- (100) orthorhombic Ag1 F3 K1 surface [No. 62], slab thickness = 12.3 Å: PBEsol work function 6.12 eV